Calculated properties

compound & symmetry & system & theory & remark & defect formation energy [eV] \\
\hline
copper iron sulfide (CuFe$_2$S$_3$) & Pnma & neutral $\mathrm{H_{i}}$, 24-atom host supercell, chemical potentials taken from the elemental phases & PET-OMat-S (machine-learned potential) & - & 0.21 \\
CoPt$_3$Ni$_2$ intermetallic & C2/m & neutral $\mathrm{Pt_{Ni}}$ (site 3 of 3), 36-atom host supercell, chemical potentials taken from the elemental phases & DFT-r2SCAN & - & 0.26 \\
BaIrPdIn$_2$ intermetallic & P4/nmm & neutral $\mathrm{In_{Ir}}$, 30-atom host supercell, chemical potentials taken from the elemental phases & PET-OMAD-S (machine-learned potential) & - & -0.19 \\
silver rhodium fluoride (AgRhF$_5$) & C2/c & neutral $\mathrm{V_{Rh}}$, 28-atom host supercell, chemical potentials taken from the elemental phases & DFT-r2SCAN & - & 5.48 \\
Au$_4$AgCu$_2$ intermetallic & Pbam & neutral $\mathrm{Au_{Ag}}$, 28-atom host supercell, chemical potentials taken from the elemental phases & MACE-MPA-0 (machine-learned potential) & - & 0.00 \\
Y$_2$RhPd intermetallic & P4/mmm & neutral $\mathrm{V_{Pd}}$, 32-atom host supercell, chemical potentials taken from the elemental phases & DFT-r2SCAN & - & 1.88 \\
Ti5Rh3 & Im-3m & neutral Rh vacancy, 32-atom cell, Rh-rich & DFT-HSE06 & doubtful: it includes the strain energy of another functional's geometry & 3.03 \\
Ag$_3$Cu$_2$Al intermetallic & P3m1 & neutral $\mathrm{V_{Cu}}$ (site 1 of 2), 24-atom host supercell, chemical potentials taken from the elemental phases & PET-OMat-S (machine-learned potential) & - & 0.80 \\
Rh$_2$Ga$_5$ intermetallic & P$\bar{1}$ & neutral $\mathrm{Ga_{Rh}}$, Rh-rich environment, 28 atoms per supercell & mBEEF & doubtful: it includes the strain energy of another functional's geometry & 3.80 \\
titanium bismuth aluminum oxide (TiBiAl$_2$O$_6$) & R3 & neutral $\mathrm{Li_{i}}$, 40-atom host supercell, chemical potentials taken from the elemental phases & r2SCAN+D3(BJ) & doubtful: it includes the strain energy of another functional's geometry & 0.03 \\
PtPdNi$_2$ intermetallic & Cm & neutral $\mathrm{V_{Pt}}$, 36-atom host supercell, chemical potentials taken from the elemental phases & PET-OMat-S (machine-learned potential) & - & 1.48 \\
Sc$_4$IrNi$_2$Zn intermetallic & R$\bar{3}$m & neutral $\mathrm{Zn_{Ir}}$, 32-atom host supercell, chemical potentials taken from the elemental phases & AM05 & doubtful: it includes the strain energy of another functional's geometry & 1.53 \\
Y$_4$Ru$_3$Rh intermetallic & P4/mmm & neutral $\mathrm{Rh_{Ru}}$ (site 1 of 3), 32-atom host supercell, chemical potentials taken from the elemental phases & DFT-r2SCAN & - & -1.26 \\
ZrRhAs & P31m & neutral As-on-Rh antisite, 27-atom cell, from the pure elements & r2SCAN+rVV10 & doubtful: it includes the strain energy of another functional's geometry & 2.30 \\
Hf2Ta3Mo3C8 & P1 & neutral Mo vacancy (site 1 of 3), 32-atom cell, from the pure elements & PET-MAD-S 1.6 (machine-learned potential) & - & 2.85 \\
Ba2PtPdGa6 & R-3m & neutral Pd vacancy, 40-atom cell, from the pure elements & rev-vdW-DF2 & doubtful: it includes the strain energy of another functional's geometry & 1.00 \\
Nb$_2$Co$_3$Ag intermetallic & Ama2 & neutral $\mathrm{Ag_{Co}}$ (site 1 of 3), 36-atom host supercell, chemical potentials taken from the elemental phases & DFT-r2SCAN & doubtful: it includes the strain energy of another functional's geometry & 1.13 \\
ScVP$_2$O$_8$ & C2/m & neutral $\mathrm{v_{O}}$ (site 2 of 3), 36-atom host supercell, chemical potentials taken from the elemental phases & DFT-r2SCAN & - & 4.65 \\
Ni$_2$Au$_3$CuSn$_6$ intermetallic & P$\bar{3}$m1 & neutral $\mathrm{Cu_{Au}}$ (next to 1 Cu, 1 Ni and 6 Sn), 36-atom host supercell, chemical potentials taken from the elemental phases & DFT-r2SCAN & - & 0.47 \\
monoclinic indium gallium aluminum arsenide InGaAl₄As₆ & Cm & point defect V_As⁰ (site 1 of 6), 36-atom cell, from the pure elements & DFT (LDA) & doubtful: it includes the strain energy of another functional's geometry & 3.92 \\
Ir2CoPt & R3m & neutral Co-on-Pt antisite, 36-atom cell, from the pure elements & MACE-MPA-0 (machine-learned potential) & - & -0.04 \\
MgYSc$_2$Cu$_4$ intermetallic & R$\bar{3}$m & neutral $\mathrm{V_{Sc}}$, 32-atom host supercell, chemical potentials taken from the elemental phases & PET-MAD-S 1.6 (machine-learned potential) & - & 2.03 \\
La$_6$SnP$_2$Se$_3$ & P$\bar{1}$ & neutral $\mathrm{V_{P}}$, 36-atom host supercell, chemical potentials taken from the elemental phases & DFT-HSE06 & doubtful: it includes the strain energy of another functional's geometry & 4.23 \\
MgCd2ZnSe4 & P-42m & neutral Se vacancy, 32-atom cell, from the pure elements & PET-OMat-S+D3(BJ) (machine-learned potential) & - & 2.79 \\
IrAl$_5$ intermetallic & I4/mcm & neutral $\mathrm{H_{i}}$, Ir-rich environment, 24 atoms per supercell & r2SCAN-L & doubtful: it includes the strain energy of another functional's geometry & 0.08 \\
HfNbTi2O8 & C222 & neutral O vacancy (next to 1 Hf, 1 Nb and 1 Ti), 36-atom cell, from the pure elements & DFT-r2SCAN & - & 5.94 \\
Mg$_3$PdCu intermetallic & Cmcm & neutral $\mathrm{V_{Mg}}$ (site 3 of 3), 30-atom host supercell, chemical potentials taken from the elemental phases & DFT-PBEsol & - & 1.58 \\
Y$_3$Ru$_2$Al$_9$ intermetallic & Immm & neutral $\mathrm{V_{Al}}$ (8-fold site), 28-atom host supercell, chemical potentials taken from the elemental phases & DFT-r2SCAN & - & 2.21 \\
MgCdZnSe3 & P63mc & neutral H interstitial, 36-atom cell, from the pure elements & r2SCAN+SOC & doubtful: it includes the strain energy of another functional's geometry & 2.17 \\
La$_3$CoAl$_3$Sn$_2$ intermetallic & P31m & neutral $\mathrm{V_{La}}$, 27-atom host supercell, chemical potentials taken from the elemental phases & DFT (LDA) & doubtful: it includes the strain energy of another functional's geometry & 3.66 \\
Nb$_2$Co$_3$Cu intermetallic & R$\bar{3}$m & neutral $\mathrm{Co_{Nb}}$, 24-atom host supercell, chemical potentials taken from the elemental phases & r2SCAN+rVV10 & doubtful: it includes the strain energy of another functional's geometry & -1.63 \\
Rh$_3$PtAl$_4$ intermetallic & P4/mmm & neutral $\mathrm{Pt_{Al}}$ (next to 8 Rh), 32-atom host supercell, chemical potentials taken from the elemental phases & DFT-PBEsol & - & 2.53 \\